| Compound | Symmetry | Case | experiment | Functional | Result |
|---|---|---|---|---|---|
| ScHfCu intermetallic | I4mm | (110) facet, 6.7 Å film | - | DFT-HSE06 | E_vac − EF 3.38 eV |
| Mg2Zn2STe3 | Pm | - | - | DFT-HSE06 | calculated largest gap near EF 2.343 eV; calculated energy gap between occupied and unoccupied states 2.343 eV |
| Ge3PbSi4Y6 | P1 | - | - | DFT-r2SCAN | mean atomic volume 22.2 Å³/atom |
| TaVW4 intermetallic | P4/mmm | - | - | DFT-r2SCAN | mean atomic volume 15.7 Å³/atom |
| NbFe4Pt5 intermetallic | P4/mmm | - | - | DFT-r2SCAN | density of states within about 0.2 eV of the Fermi energy 0.644 states/eV per atom; spin polarisation in the vicinity of the Fermi level -37.46 %; max. atomic spin moment ms 3.311 μB |
| yttrium scandium indium nitride Y2Sc4InN7 | C2/m | - | - | DD-RSH-CAM | calculated largest gap near EF 1.693 eV; calculated energy gap between occupied and unoccupied states 1.693 eV |
| chalcopyrite silver indium diselenide (110) surface | I-42d | 6.4 Å film | bulk AgInSe2 (chalcopyrite, I-42d): band gap 1.24 eV (direct) | WC | calculated band gap 1.39 eV |
| NiCu8Ga6 intermetallic | R-3 | (10-11) facet, 11.0 Å film | - | DFT-r2SCAN | E_vac − EF 4.61 eV |
| barium tetrafluorobromate (BaBr2F8) | I-4 | Cl on the F site (ClF) (site 2 of 4), 1 in 32 | - | DFT-r2SCAN | calculated largest gap near EF 3.411 eV; calculated energy gap between occupied and unoccupied states 3.411 eV |
| YbZnSn | P63mc | (10-10) surface, 8.0 Å film | - | DFT-r2SCAN | E_vac − EF 4.43 eV |
| NaCl-type cerium antimonide (001) surface | - | 6.3 Å film | - | PBEsol+SOC | density of states within about 0.2 eV of the Fermi energy 4.447 states/eV per atom; max. atomic spin moment ms 0.776 μB; maximum absolute local orbital moment 0.760 μB |
| Br2ORb4 (100) surface | I4/mmm | 5.4 Å film | - | DFT-r2SCAN | E_vac − E_VBM 2.32 eV |